First-principles data

PET-OMat-S (machine-learned potential) predicts that Cd2Zn3Se5 (space group I-4m2) has an atomic volume of 26.0 A^3/atom.

evGW0@PBEsol predicts that Na2HgSe2 (space group I4/mmm) (+1.6% biaxial strain in the (001) plane) has a computed minimum direct energy gap of 3.177 eV.

MS-PBEl gives KTiF2BrCl (space group I4/mmm) a magnetization M of 0.17 μ_B/atom.

r2SCAN+SOC gives SiGe4C (space group P3m1) (+2.25% uniaxial strain along [1-100]) an electronic DOS in a window of about ±0.2 eV centered on the Fermi energy of 0.071 states/eV per atom, an E_strained − E_unstrained of 3.997 meV/atom and a uniaxial tensile stress (negative in compression) of 3.067 GPa.

DFT-PBEsol predicts that Ti2TaSi3 (space group P2/m) has a ⟨dNN⟩ (Si site, 12-fold coordination) of 2.736 Å.

DFT-PBEsol predicts that Al4PAsSb2 (space group Pmm2) (remark: doubtful) has a low-frequency dielectric constant of 12.6.

PET-OMAD-S (machine-learned potential) gives In4GaAs5 (space group Imm2) (uniaxial strain ε = -1% along [100]) an E_strained − E_unstrained of 0.595 meV/atom and a uniaxial tensile stress (negative in compression) of -0.714 GPa.

DFT (LDA) gives NiGaO3 (space group P63/mmc) (-0.5% biaxial strain in the (11-20) plane) a magnetization M of 0.20 μ_B/atom.

SCAN predicts that WCrN (space group P4/nmm) has a computed bandgap energy of 0.00 eV.

N12 gives SrMg5N2Sb2 (space group I4/mmm) a polycrystalline shear modulus in the Voigt-Reuss-Hill approximation of 56.29 GPa, a polycrystalline Young's modulus (Hill) of 134.5 GPa, an ω_max(Γ) of the simulation cell of 470.1 1/cm, a polycrystalline Poisson's ratio ν (Hill average) of 0.195, a speed of sound (longitudinal, polycrystalline) of 5.750 km s⁻¹ and a shear sound speed (polycrystalline) of 3.541 km s⁻¹.

DFT-r2SCAN predicts that SnSi3 (space group Cmcm) has a density of 3.600 g/cc, a ⟨dNN⟩ of 2.402 Å, a lattice constant a of 8.095 Å, a cell length b of 11.47 Å, a cell parameter along the c axis of 4.033 Å and a ⟨dNN⟩ (Sn site, 4-fold coordination) of 2.583 Å.

HSE06+D3(BJ) gives SiSbH (space group R3m) an average electron effective mass of 0.29 m₀.